[GFN1-xTB (tight binding)] ordered W0.5Mo0.5S1.5Se0.5 (space group R3m, #160), (0001) biaxial strain, ε∥ = +3%, ε⊥ = 0 (remark: doubtful: the gap is so narrow that the bands may be inverted): electron effective mass m* = 0.72 m_e
[r2SCAN+rVV10] Sn2GeMgO4, sheet, +1.6% uniaxial strain along a shortest lattice vector: electron effective mass m* = 1.50 m_e
[DFT (PBEsol)] Li2TaNbO6 (space group R3), +1.5% shear strain between [1-100] and [11-20]: electron effective mass m* = 1.07 m_e
[rev-vdW-DF2] ScGe2SbTe5 (space group P3m1, #156), under biaxial strain of +0.75% in the (0001) plane: electron effective mass m* = 0.27 m_e
[vdW-DF2] 1T-hafnium diselenide, (0001) biaxial strain, ε∥ = +1%, ε⊥ = 0: electron effective mass m* = 0.62 m_e
[DFT (PBEsol)] ScGaAl2Sb4 (space group Cm, #8) (remark: doubtful): electron effective mass m* = 0.31 m_e
[DFT (PBE)] HfGeSi2O8 (space group I-4m2, #119): electron effective mass m* = 0.36 m_e
[DFT-LDA] ZnTe (space group F-43m), +1.2% biaxial strain in the (001) plane: electron effective mass m* = 0.08 m_e [experiment: unstrained ZnTe (F-43m): electron mass 0.12 m_e (average weighted mass)]
[DFT (r2SCAN)] vacancy-ordered double perovskite cesium tin(IV) chloride (space group Fm-3m, #225), under biaxial strain of +2.4% in the (001) plane: electron effective mass m* = 0.64 m_e
[DFT (PBE)] WMoSe4 (space group Pmmn), +1% biaxial strain in the (010) plane, other dimensions held (remark: doubtful: the k-points may have missed a band edge, or a crossing of bands): electron effective mass m* = 0.80 m_e
[DFT (PBE)] PbSrTi2O6 (space group Amm2, #38): electron effective mass m* = 0.82 m_e
[DFT (PBEsol)] ordered Zn2Sn0.5Si0.5O4 (space group C2/m, #12): electron effective mass m* = 0.25 m_e